Simulation summary

Task: estimate the an NMR calculation (GIPAW in r2SCAN-L, calibrated on measured shifts) result for BaNiF6 (R-3m) (element: F).
Answer: site-averaged fluorine-19 NMR chemical shift -196 ppm